DFT results

* amorphous InGaZnO4 of low density (4.75 g/cm³), Ga atom (bonded to 4 O; 3.96 Å from the defect) at an O vacancy (charge 0; the missing O was bonded to 2 In and 1 Ga; nearest metals Ga at 1.4 Å, In at 1.7 Å, In at 2.3 Å, Ga at 3.3 Å and Zn at 3.8 Å): DFT-r2SCAN (remark: such values missed their lab check; a learned potential made the glass) quadrupole coupling C_Q of ⁷¹Ga 12.6 MHz, field-gradient asymmetry η 0.69
* amorphous oxide of Ga and Zn in the atomic ratio 5:1, Ga atom (bonded to 4 O at 1.80 to 1.89 Å), defect-free, melt-quenched sample 1: HSE06 on r2SCAN geometries (remark: such values missed their lab check; a learned potential made the glass) quadrupole coupling C_Q of ⁷¹Ga 9.5 MHz
* a-InGaZnO (In:Ga:Zn = 1:3:2), Ga atom (bonded to 4 O at 1.80 to 1.87 Å) (the lower in coupling of 2 such), defect-free, melt-quenched sample 7: r2SCAN with semicore states (remark: such values missed their lab check; a learned potential made the glass) quadrupole coupling C_Q of ⁷¹Ga -12.8 MHz
* amorphous In-Ga-Zn oxide (In:Ga:Zn = 1:3:6), Ga atom (bonded to 4 O; 3.40 Å from the defect) at interstitial H (charge +1; as a hydroxyl; nearest metals Zn at 2.5 Å, Zn at 2.5 Å, Zn at 2.5 Å, In at 2.6 Å and Zn at 3.1 Å): LAK on r2SCAN geometries (remark: such values missed their lab check; a learned potential made the glass) quadrupole coupling C_Q of ⁷¹Ga -16.2 MHz
* a-InGaZnO (In:Ga:Zn = 1:1:2), Ga atom (bonded to 4 O; 3.21 Å from the defect) at interstitial H (charge -1; as H on metal; nearest metals Ga at 1.6 Å, Zn at 1.9 Å, Zn at 2.3 Å, In at 3.0 Å and Zn at 3.2 Å): DFT-r2SCAN (remark: such values missed their lab check; a learned potential made the glass; usually not the lowest form at this charge; includes a lasting rearrangement of the glass) quadrupole coupling C_Q of ⁷¹Ga -13.0 MHz, field-gradient asymmetry η 0.82
* amorphous Ga-Zn oxide (Ga:Zn = 2:1), Ga atom (bonded to 4 O; 3.68 Å from the defect) at interstitial H (charge -1; as a hydroxyl; nearest metals Zn at 2.6 Å, Zn at 2.6 Å, Zn at 2.6 Å, Zn at 2.7 Å and Zn at 2.7 Å): DFT-r2SCAN (remark: such values missed their lab check; a learned potential made the glass; metals trap two of the electrons, and in HSE06 such forms are almost never as stable as charge +1; includes a lasting rearrangement of the glass) quadrupole coupling C_Q of ⁷¹Ga 12.3 MHz, field-gradient asymmetry η 0.25
* amorphous oxide of In and Ga in the atomic ratio 1:5, Ga atom (bonded to 4 O; 3.80 Å from the defect) at an O vacancy holding one H (charge +1; as H on metal; the missing O was bonded to 3 Ga; nearest metals Ga at 1.9 Å, Ga at 2.1 Å, Ga at 2.3 Å, In at 3.0 Å and Ga at 3.4 Å): HSE06 on r2SCAN geometries (remark: such values missed their lab check; a learned potential made the glass) quadrupole coupling C_Q of ⁷¹Ga -23.1 MHz
* amorphous In-Ga-Zn oxide (In:Ga:Zn = 1:2:1), Ga atom (with a share of the trapped electrons; neighbours O at 1.90, 1.90 and 1.91 Å; nearest metal In at 2.68 Å; 1.75 Å from the defect) at an O vacancy holding one H (charge -1; as H on metal; the missing O was bonded to 1 In and 2 Ga; nearest metals In at 1.6 Å, Ga at 1.7 Å, Ga at 2.0 Å, Zn at 3.4 Å and In at 3.8 Å): LAK on r2SCAN geometries (remark: such values missed their lab check; a learned potential made the glass; metals trap two of the electrons, and in HSE06 such forms are almost never as stable as charge +1; the sign means little, as η is near 1) quadrupole coupling C_Q of ⁷¹Ga 9.7 MHz, field-gradient asymmetry η 0.97
* a-InGaZnO (In:Ga:Zn = 2:3:1), Ga atom (bonded to 4 O; 3.12 Å from the defect) at interstitial H (charge -1; as H on metal; nearest metals Zn at 1.6 Å, Ga at 2.6 Å, Ga at 2.7 Å, Ga at 3.1 Å and Ga at 3.1 Å): LAK on r2SCAN geometries (remark: such values missed their lab check; a learned potential made the glass; usually not the lowest form at this charge) quadrupole coupling C_Q of ⁷¹Ga -19.8 MHz
* a-InGaZnO (In:Ga:Zn = 1:4:1), Ga atom (bonded to 5 O; 3.09 Å from the defect) at an O vacancy holding one H (charge -1; as H on metal; the missing O was bonded to 1 In and 2 Ga; nearest metals Ga at 1.7 Å, In at 1.8 Å, Ga at 2.3 Å, Ga at 3.2 Å and Ga at 3.3 Å): LAK on r2SCAN geometries (remark: such values missed their lab check; a learned potential made the glass; metals trap two of the electrons, and in HSE06 such forms are almost never as stable as charge +1) quadrupole coupling C_Q of ⁷¹Ga -18.8 MHz
* a-InGaZnO (In:Ga:Zn = 2:1:1), Ga atom (bonded to 4 O at 1.80 to 1.91 Å) (the higher in coupling of 2 such), defect-free, melt-quenched sample 1: HSE06 on r2SCAN geometries (remark: such values missed their lab check; a learned potential made the glass) quadrupole coupling C_Q of ⁷¹Ga 19.9 MHz
* amorphous In-Ga-Zn oxide (In:Ga:Zn = 4:1:1), Ga atom (bonded to 5 O; 3.18 Å from the defect) at interstitial H (charge +1; as a hydroxyl; nearest metals Ga at 2.4 Å, In at 2.6 Å, In at 2.6 Å, In at 2.9 Å and Ga at 3.2 Å): HSE06 on r2SCAN geometries (remark: such values missed their lab check; a learned potential made the glass) quadrupole coupling C_Q of ⁷¹Ga -10.8 MHz
* amorphous In-Ga-Zn oxide (In:Ga:Zn = 3:2:1), Ga atom (bonded to 4 O; 3.65 Å from the defect) at an O vacancy holding two H (charge +2; as one H on metal and a hydroxyl; the missing O was bonded to 2 In, 1 Ga and 1 Zn; nearest metals Ga at 1.9 Å, Zn at 2.4 Å, In at 2.7 Å, In at 3.0 Å and In at 3.7 Å): HSE06 on r2SCAN geometries (remark: such values missed their lab check; a learned potential made the glass) quadrupole coupling C_Q of ⁷¹Ga -15.7 MHz
* a-InGaZnO (In:Ga:Zn = 3:1:2), Ga atom (bonded to 4 O; 3.33 Å from the defect) at an O vacancy (charge +2; the missing O was bonded to 4 In; nearest metals In at 2.0 Å, In at 2.3 Å, In at 2.4 Å, In at 2.4 Å and Ga at 3.3 Å): DFT-r2SCAN (remark: such values missed their lab check; a learned potential made the glass; includes a lasting rearrangement of the glass) quadrupole coupling C_Q of ⁷¹Ga 15.3 MHz, field-gradient asymmetry η 0.66
* a-InGaZnO (In:Ga:Zn = 4:2:3), Ga atom (bonded to 5 O at 1.85 to 2.23 Å), defect-free, melt-quenched sample 6: r2SCAN with semicore states (remark: such values missed their lab check; a learned potential made the glass; the sign means little, as η is near 1) quadrupole coupling C_Q of ⁷¹Ga 11.5 MHz
* a-InGaZnO (In:Ga:Zn = 2:2:1), Ga atom (bonded to 5 O; 3.99 Å from the defect) at interstitial H (charge -1; as H on metal; nearest metals Zn at 1.6 Å, In at 2.0 Å, In at 3.3 Å, Ga at 3.4 Å and In at 3.6 Å): DFT-r2SCAN (remark: such values missed their lab check; a learned potential made the glass; usually not the lowest form at this charge; includes a lasting rearrangement of the glass) quadrupole coupling C_Q of ⁷¹Ga -14.6 MHz, field-gradient asymmetry η 0.66